## NbO₂ [Pnma, orthorhombic]
DFT-PBEsol results
electronic DOS in a window of about ±0.4 eV centered on the Fermi energy: 0.498 states/eV per atom

## Ca₄IrCu [C2/c, monoclinic]
DFT-r2SCAN results
minimum nearest-neighbour distance: 2.880 Å

## LaSnBi2 [C2/m]
DFT-HSE06 results
calculated VBM–CBM gap: 0.0 eV

## Hf₂B₃ [Cmcm, orthorhombic], (100) face, 6.9 Å thick film
DFT-r2SCAN results
electronic DOS in a window of about ±0.2 eV centered on the Fermi energy: 0.511 states/eV per atom

## Pd₃Ni₄ [R3m, rhombohedral], (112̄0) face, 6.6 Å thick film
PET-OMat-S (machine-learned potential) results
surface energy σ: 1.7 J m⁻²

## InGa3P4 [P-4m2], neutral P-on-In antisite, 32-atom cell, from the pure elements
DFT-r2SCAN results
ΔEf: 2.7 eV

## YRhPt [Imma, orthorhombic]
DFT-HSE06 results
electronic DOS in a window of about ±0.4 eV centered on the Fermi energy: 0.606 states/eV per atom

## A15 Ti₃Au, Nb substitutional on Au, substitution level 1/8
DFT (LDA) results
electronic DOS in a window of about ±0.4 eV centered on the Fermi energy: 1.268 states/eV per atom

## Ni5Cu2Au2 [Immm]
PBEsol+DMFT results
largest screened d-shell local moment in the paramagnetic phase: 0.340 μ_B
highest instantaneous on-site magnetic moment of the d electrons: 1.019 μ_B
quasiparticle mass enhancement factor m*/mb: 2.381

## Pt2Sn3 [P63/mmc], Sc substituting for Sn (10-fold site), 16.7% Sc
DFT-r2SCAN results
electronic DOS in a window of about ±0.4 eV centered on the Fermi energy: 0.279 states/eV per atom

## Mg8Bi [I4/mmm], (101) surface, 12.1 Å film
r²SCAN+D3(BJ) results
surface energy σ: 0.9 J m⁻²

## WNi2 [Immm], (110) surface, 4.2 Å film
DFT-r2SCAN results
surface energy σ: 2.5 J m⁻²

## ordered Mg₀.₅Cd₀.₅Se₀.₅Te₀.₅ [R3m, rhombohedral], (112̄0) face, 6.6 Å thick film
DFT-r2SCAN results
CBM depth below vacuum: 3.4 eV

## Ni₂CuAl₄ [Amm2, orthorhombic], (010) face, 4.1 Å thick film
r²SCAN+rVV10 results
remark: doubtful: it includes the strain energy of another functional's geometry
surface energy σ: 2.3 J m⁻²

## Pt2Cu4Al9 [R3], neutral Al vacancy (site 4 of 5), 30-atom cell, from the pure elements
DFT-PBEsol results
ΔEf: 1.2 eV

## ordered YNi₂Sn₀.₅Ge₁.₅ [P4̄m2, tetragonal], neutral antisite Ge on the Ni sublattice (site 2 of 3), 30-atom simulation cell
HISS results
electronic DOS in a window of about ±0.4 eV centered on the Fermi energy: 0.315 states/eV per atom